PBEsol ΔSCF on r2SCAN+rVV10 geometries predicts that a surface Zr atom (bonded to 6 O, and to I of the adsorbate; 1.7 Å below the adsorbate-free surface's top heavy atom) beside reacted HI (split into I (on Zr) and H (on O)) on monoclinic ZrO$_2$($\bar{1}$11) hydroxylated to 4.5 bridged OH groups/nm² (coverage 0.75 per nm²) (remark: its lab check passed, but had no case like this; its calibration, in a metal, may not carry over; other products may be lower; less sure for a transition metal in a compound) has a Zr 3d5/2 binding energy (referenced to the vacuum level of the adsorbate-free surface, calibrated to one measured line) of 185.82 eV.